At the SG4 level, Nb2AgF12 (P-1) (remark: doubtful: it includes the strain energy of another functional's geometry) shows a ΔEf of -2.6 eV per atom. At the PBEsol level, FePtPdNi (I4̄m2, #119) shows a ΔEf of -0.1 eV per atom. At the r²SCAN+D3(BJ) level, FeTaNbS6 (P1) shows a ΔEf of -1.0 eV per atom. According to HSE06, Nb₃MoWAl (Cm, #8) has a ΔEf of -0.1 eV per atom. At the HSE06 level, CdSnPSb (Cc, #9) shows a ΔEf of -0.1 eV per atom. At the PET-OMAD-S (machine-learned potential) level, In₅As₄Sb (Imm2, #44) shows a ΔEf of -0.2 eV per atom. According to HSE06, Fe3N2 (Pnma) (remark: doubtful: it includes the strain energy of another functional's geometry) has a ΔEf of 0.4 eV per atom. According to SevenNet-l3i5 (machine-learned potential), Nb₁₂Ga₆BC₅ (P3̄1m, #162) has a ΔEf of -0.5 eV per atom. According to PET-OMat-S (machine-learned potential), Hf₂IrAl₃ (P6₃/mmc, #194) has a ΔEf of -0.7 eV per atom. At the PBEsol level, ScTi₃Co₁₆Au₄ (P4̄3m, #215) shows a ΔEf of -0.2 eV per atom. According to PET-OMAD-S (machine-learned potential), In2Al3GaP6 (Cm) has a ΔEf of -0.2 eV per atom. According to HSE06, Sr₄Pt₂Cd₆Al₇Ga (I4̄2m, #121) has a ΔEf of -0.4 eV per atom. According to PBEsol, Ta₃FeCo₇Sn (R3m, #160) has a ΔEf of -0.2 eV per atom. According to PBEsol, Ru₂B₃C (Fmm2, #42) has a ΔEf of 0.0 eV per atom. According to r²SCAN, MgGa₅ (C2/m, #12) (remark: doubtful: it includes the strain energy of another functional's geometry) has a ΔEf of 0.0 eV per atom. According to PBEsol, Nb₁₂Bi₃Sb (Fm3̄, #202) has a ΔEf of -0.1 eV per atom. According to PBEsol, Ag₂PdSnF₈ (P1̄, #2) has a ΔEf of -1.6 eV per atom. At the HSE06 level, Ca2MgTe2S (Immm) shows a ΔEf of -1.6 eV per atom. At the PBEsol level, CuTaVO₆ (P1, #1) (remark: not the ground state) shows a ΔEf of -2.1 eV per atom. At the rev-vdW-DF2 level, Ti₆Rh₇Al₁₆ (Fm3̄m, #225) (remark: doubtful: it includes the strain energy of another functional's geometry) shows a ΔEf of -0.7 eV per atom. At the MACE-MPA-0 (machine-learned potential) level, BaSbO₃ (C2/m, #12) shows a ΔEf of -2.2 eV per atom. At the SG4 level, Cu₂HgGeS₂Te₂ (Fmm2, #42) (remark: doubtful: it includes the strain energy of another functional's geometry) shows a ΔEf of -0.1 eV per atom. According to PBEsol, BaTiBi₃ (P6₃/mmc, #194) has a ΔEf of -0.5 eV per atom. At the HSE06 level, SrPb₂I₂Br₄ (Pm, #6) (remark: doubtful: it includes the strain energy of another functional's geometry) shows a ΔEf of -1.4 eV per atom.